With transition-state theory on rev-vdW-DF2//r²SCAN+rVV10, we obtain for MoCl5 adsorbed on a full inhibitor layer of butanethiol (bound by BuSH → C4H9S* + ½ H2; 5.0 per nm²), less one molecule per cell, on (2×1) oxygen-covered Mo(110) surface (½ ML in threefold sites) (1.82 nm² periodic slab model) (remark: not checked against measurements; each molecule is taken to wait as the bound ion; the adsorbed precursor is ionized, so this holds only at about one per cell; the reference layer relaxed to a lower form; with estimated vibrations) an Arrhenius E_des for intact molecular desorption at 400 °C of 1.17 eV, a log10 of the first-order rate constant for molecular desorption in s⁻¹ at 250 °C of 5.6, a log10 of the first-order rate constant for molecular desorption in s⁻¹ at 400 °C of 8.1 and a log10 of the first-order rate constant for molecular desorption in s⁻¹ at 550 °C of 9.7.

With ωB97M-V//r²SCAN+rVV10, we obtain for the reaction O-H* + HfCl4 → O-HfCl3* + HCl at a full inhibitor layer of ethanol (bound by EtOH + OH* → C2H5O* + H2O; 3.4 per nm²) on amorphous MoO3 with 4.1 OH/nm² (model of the native oxide on Mo) (1.46 nm² periodic slab model) (remark: not checked against measurements; from a constrained structure, not a true saddle; one patch of a glass that a learned potential made) a transition-state energy relative to the separated reactants of -0.45 eV and a transition-state energy difference between the inhibited and uninhibited surfaces (inhibited − uninhibited, each at its best site) of -0.01 eV.

Calculations on the reaction OMe* + HfCl4 → Cl* + HfCl3(OMe) on (101)-oriented α-cristobalite SiO2 capped with 4.9 OCH3 per nm² of surface (1.63 nm² periodic slab, gas held at 10 Pa) with transition-state theory on optB88-vdW//r²SCAN+rVV10 (remark: r2SCAN+rVV10 missed its lab check on sticking probabilities) yield a log10(net TOF / s⁻¹) at 150 °C, without competing reactions of -6.6, a log10(net TOF / s⁻¹) at 250 °C, without competing reactions of -5.7, a log10(net TOF / s⁻¹) at 350 °C, without competing reactions of -5.1 and a log10(net TOF / s⁻¹) at 450 °C, without competing reactions of -4.6.

With transition-state theory on rev-vdW-DF2//r²SCAN+rVV10, we obtain for the reaction Ir(acac)3 → IrC5H7O2* + C5H7O2* + C5H7O2* (in which further bonds part too; Ir(acac)3 = tris(acetylacetonato)iridium) on pristine (100) surface of TiN (1.78 nm² periodic slab, gas held at 10 Pa) (remark: this method missed its lab check on sticking probabilities; a structure isn't fully relaxed) a lg of the reactive collision probability at the surface at 250 °C of 0.0.